{"formula": "ZrP2O6F2", "sg": "P-3m1", "case": "two-dimensional (2D) nanosheet, 1 layer", "xc": "r2SCAN+D3(BJ)-ATM", "ionization potential (IP) [eV]": 8.30}
{"formula": "TiZrHfS3Se3", "sg": "R3", "xc": "PET-OMat-S+D3(BJ) (machine-learned potential)", "volume [Å³ per atom]": 21.9}